First-principles data

Calculations on the fragmentation of surface-bound SiCl2SiCl3 into SiCl3 and SiCl2 adsorbates on NiSi(010) (Ni and Si in the terminating layer, unit cell edges b < a < c) with optB88-vdW//rev-vdW-DF2 (remark: not checked against measurements) yield a ΔE_rxn (species adsorbed separately) of -0.86 eV.
Calculations on the reaction Ge-Ge + NH3 → Ge-NH2 + H-Ge of one molecule with one Ge-Ge bond in amorphous GeSe (at one 2.5 Å bond picked for a low transition state, with the attacked Ge bonded to 4 Ge, and the leaving Ge to 3 Se and 1 Ge at angles of 92°, 93° and 148° to the bond) with r2SCAN+rVV10 (remark: this method missed its lab check on reaction energies; a learned potential made the glass; other bonds change too) yield a reaction energy relative to the gas-phase molecule and the pristine glass (negative = exothermic) of 0.45 eV.
With rev-vdW-DF2, we obtain for the decomposition of surface-bound CH3CH2I to surface-bound C2H5 and I on Mo(110) with 4.5 coadsorbed N(CH3)2 per nm² (in-plane cell area 1.12 nm²) (remark: not checked against measurements; the program warned about an electronic state; the layer rearranges into a higher form than its reference, and a lower one may exist) a ΔE_rxn (species adsorbed separately) of -1.63 eV.
Calculations on the reaction Si-N + HCl → Si-Cl + H-N of one molecule with one Si-N bond in silicon-rich amorphous SiN:H containing 13 at.% hydrogen (modeled as Si52N56H16) (single typical site: bond length 1.71 Å, Si under attack with 4 N neighbors, departing N with 3 Si neighbors and angles to the bond of 105° and 117°) with PBE0-D3(BJ) on r2SCAN+rVV10 geometries (remark: the same calculation in r2SCAN+rVV10 missed its lab check on reaction energies; the glass is a bond-switching model; the attacked bond doesn't fully break) yield a reaction energy relative to the gas-phase molecule and the pristine glass (negative = exothermic) of 0.76 eV.
Calculations on the CH4* → CH3* + H* step on an Rh(211) surface pre-dosed with 7.5 CH3 per nm² (in-plane cell area 1.07 nm²) with r2SCAN+rVV10//rev-vdW-DF2 (remark: not checked against measurements; the slab's lower magnetic state isn't used) yield a ΔE_rxn (species adsorbed separately) of 0.75 eV.
With rev-vdW-DF2, we obtain for the transfer of one chlorine atom from NiCl2* to the surface, leaving NiCl*, on NiAl(110) (Al/Ni-terminated, 3.2 preadsorbed CH3CH(CH2)CH3/nm²) (in-plane cell area 0.94 nm²) (remark: this method puts whole depositions too far uphill; it may split as it lands) a ΔE_rxn (species adsorbed separately) of -0.26 eV.
With rev-vdW-DF2, we obtain for SiH2Cl2* → SiHCl2* + H* on the Si-terminated Mo3Si(110) surface with 3.0 CO/nm² preadsorbed (in-plane cell area 1.35 nm²) (remark: not checked against measurements; an adsorbed state may be short-lived; it may split as it lands) a ΔE_rxn (species adsorbed separately) of 0.13 eV.
With r2SCAN+rVV10//rev-vdW-DF2, we obtain for the reaction CuH* + H* → Cu* + H2* on Al/Cu-terminated θ-CuAl2(101) (remark: this method puts whole depositions too far uphill) a ΔE_rxn (species adsorbed separately) of 0.56 eV.
With RPBE//r2SCAN+rVV10, we obtain for the ligand transfer O* + TiF4 → O-TiF3* + F*, which hands F to a top Ga atom (originally bonded to 3 O) on bare (010) surface of β-Ga2O3 (surface area of 1.37 nm² per cell) (remark: not checked against measurements; includes a rearrangement of the surface; other bonds change too; the surface is metastable, as it has a lower form) a best-site reaction energy, ΔEr, with the separated reactants as the zero of energy of -2.25 eV.
Calculations on the etch step (*Si)2Si(OH)2 + OH(g) → (*Si)Si(OH)3 + *Si• (OH• breaking the Si-Si back bond; once the site has reacted with 1 H2O) on Si(111) capped by a monolayer of H, one on each topmost Si (surface area of 1.15 nm² per cell) with rev-vdW-DF2//r2SCAN+rVV10 (remark: not checked against measurements; its electronic state is in doubt) yield a best-site reaction energy, ΔEr, with the separated reactants as the zero of energy of -2.99 eV.
Calculations on the reaction SiH3CH3* → CH3* + SiH3* on Co/Si-terminated CoSi(100) precovered with 1.3 iPr-amd per nm² (1.56 nm² cell, iPr-amd: N,N'-diisopropylacetamidinate) with RPBE//rev-vdW-DF2 (remark: not checked against measurements; it may split as it lands) yield a ΔE_rxn (species adsorbed separately) of -0.06 eV.
With r2SCAN+rVV10, we obtain for the reaction Al-O + H2 → Al-H + H-O of one molecule with one Al-O bond in amorphous LaAlO3 network (site-averaged over 3 representative bonds) (remark: this method missed its lab check on reaction energies; a learned potential made the glass; the search is unsure in glasses with a metal; many such bonds gave no path; at some sites the attacked bond doesn't fully break) a reaction energy relative to the gas-phase molecule and the pristine glass (negative = exothermic) of 1.61 eV.
With r2SCAN+rVV10//rev-vdW-DF2, we obtain for the reaction HfHF* → HfF* + H* on Hf/N-terminated HfN(100) (remark: this method puts whole depositions too far uphill) a ΔE_rxn (species adsorbed separately) of 0.83 eV.
With optB88-vdW//rev-vdW-DF2, we obtain for the reaction SiCl2OC(CH3)(CHC(CH3)(O))* → SiClOC(CH3)(CHC(CH3)(O))* + Cl* on Co/Si-terminated CoSi2(110) (remark: not checked against measurements) a ΔE_rxn (species adsorbed separately) of -0.03 eV.
With RPBE//r2SCAN+rVV10, we obtain for the reaction SiCl2* → SiCl* + Cl* (decomposition of an adsorbed fragment; the group's Cl moves to a surface Si atom that is two bonds from its site) bridging the two atoms of one dimer (Si and Si) on Si0.5Ge0.5(001)-(2×1) at the Si in-plane lattice parameter (ε = −2.0%), otherwise clean (A = 2.36 nm² per surface cell) (remark: not checked against measurements; one random arrangement of the alloy) an energy change of the reaction of 0.01 eV and a reaction energy for forming the product at the most favourable site found of -0.13 eV.
Calculations on the etch step F2(g) → 2 F (each on 1 C) (F2 breaking its F-F bond) on bare diamond(100), with symmetric dimers (2×1) (1.01 nm² cell) with r2SCAN+rVV10 (remark: not checked against measurements; r2SCAN+rVV10's magnetism here may be an artefact) yield a product energy relative to the separated reactants of -7.46 eV.